DFT results

formula & space group & system & experimental value & functional & calculated band gap [eV] \\
\hline
Bi$_2$InSb$_3$Te$_9$ & Cm & - & - & PBE+D3(BJ) & 0.00 \\
CuSe$_2$Tl(110) surface & I$\bar{4}$2d & t$_{film}$ = 8.3 Å & - & DFT (PBE) & 0.24 \\
α-quartz SiO2 & P3221 & (0001) surface, 12.7 Å film & bulk SiO2 (quartz, P3121): band gap 9.0 eV (approximate) & PBEsol+D3 & 3.85 \\
ordered Si$_{0.5}$Ge$_{0.5}$C(100) surface & P$\bar{4}$m2 & slab thickness 7.9 Å, H-passivated & - & HSE06@PBE & 3.05 \\